Computed values

Task: estimate the BEEF-vdW result for a neutral antimony interstitial in CsKAgSb (P21/m) (32-atom supercell, elemental reference states) (remark: doubtful: it includes the strain energy of another functional's geometry).
Answer: E_form 1.43 eV

Q: What does WC give for a neutral Te vacancy in a sheet of NbMo2Se4Te2 (27-atom cell, from the pure elements) (remark: doubtful: it includes the strain energy of another functional's geometry)?
A: The E_form is 2.15 eV.